{"formula": "Ni(CO)4/NiSi2(111) (Si termination, CO precoverage 5.2 nm⁻²)", "case": "surface cell area 1.15 nm²", "xc": "rev-vdW-DF2", "d(Ni–C) in the adsorbate [angstrom]": 1.81, "d(C–O) in the adsorbate [angstrom]": 1.15}